Computed values

According to PBEsol, CrLaCl₅F [No. 107] (remark: doubtful: the cell and its end members may not have kept one structure) has an energy of mixing from LaCrF6 and LaCrCl6 in the Fm-3m structure of 6.903 meV/atom.